Computed values

The point defect N_O in orthorhombic ZnPt3O6 in Cmmm (8p site (0.21, 0.37, 0)) was studied in r2SCAN with HSE06 band edges, where its N_unpaired (q = 0) equals 1 and its N_unpaired (q = -1) equals 0.00.
Within DFT-HSE06, the point defect Al_Zn in cubic Mg3ZnS4 in P-43m is found to have a transition level ε(0/+) measured from the VBM of 4.02 eV, a transition level ε(0/+) measured down from the CBM of 0.08 eV, a transition level ε(-/0) measured from the VBM of 4.07 eV and a transition level ε(-/0) measured down from the CBM of 0.03 eV.
The point defect Vac_Sb in tetragonal Ga2AlSb3 in I-4m2 (Wyckoff site 2c, atomic coordinates 0, 0.5, 0.25) was studied in r2SCAN+rVV10 with HSE06 band edges (remark: further charges may be stable), where its zero-phonon line (ZPL) for hole capture at q = -3 equals 0.87 eV, its Franck-Condon shift d_FC for capture of a hole by a center of charge -3 equals 0.30 eV, its mean energy of the phonons coupled to hole capture by a centre of charge -3 equals 12 meV, its lower-bound estimate of the Huang–Rhys parameter S for hole trapping in charge state -3 equals 25.7, its classical activation energy for non-radiative capture of a hole by the defect with charge -3 equals 0.26 eV and its emission peak energy for radiative hole capture in charge state -3 equals 0.56 eV.
Within r2SCAN with HSE06 band edges, the point defect Pd_i in orthorhombic Ta2Pd3Se8 in Pbam (remark: further charges may be stable) is found to have a N_unpaired (q = +1) of 1 and a N_unpaired (q = 0) of 0.00.
The point defect N_O in monoclinic barium trimolybdate (BaMo3O10) in P2_1/c (4e (0.37, 0.12, 0.11), under optimal growth conditions for forming this defect) was studied in r2SCAN with HSE06 band edges, where its E_f(q = +3, E_F = E_VBM) equals -1.79 eV, its E_f(q = +2, E_F = E_VBM) equals 0.08 eV, its E_f(q = 0, E_F = E_VBM) equals 4.32 eV and its E_f(q = -1, E_F = E_VBM) equals 6.19 eV.
The point defect As_Ge in pseudowollastonite-type barium metagermanate (8f (0.12, 0.46, 0.25), growth conditions giving the lowest defect formation energy) was studied in r2SCAN with HSE06 band edges, where its E_f(q = +1, E_F = E_VBM) equals -2.41 eV, its E_f(q = 0, E_F = E_VBM) equals 1.79 eV and its E_f(q = -1, E_F = E_VBM) equals 4.90 eV.
The (12-2) face of triclinic Cu2Mg7O9 in P-1 (top layer Cu2Mg7O9, then Cu2Mg7O9, from the bulk band edges) was studied in DFT-r2SCAN, where its ionization energy equals 4.03 eV.
The point defect Nd_Ba in tetragonal BaMgAsF in P4/nmm was studied in r2SCAN with HSE06 band edges (remark: further charges may be stable; 4f levels left out), where its transition level ε(0/+) measured from the VBM equals 1.96 eV and its transition level ε(0/+) measured down from the CBM equals 0.24 eV.